DFT results

Crystal; Space group; Functional; Result
Na2Rb2TeSe; #74; HSE06 hybrid DFT; theoretical band gap E_g 2.7 eV
C6H4F4Br2P2; #2; r2SCAN+D3(BJ); volume 16 Å³ per atom